At the rev-vdW-DF2 level, NH2 adsorbed on Mo(321) with a precoverage of 14.4 NH nm⁻² (1.11 nm² surface supercell) (remark: the search may have missed a lower arrangement of the layer) shows a shortest bond from adsorbate N to surface Mo of 2.12 Å and a N-H bond length within the adsorbate of 1.02 Å.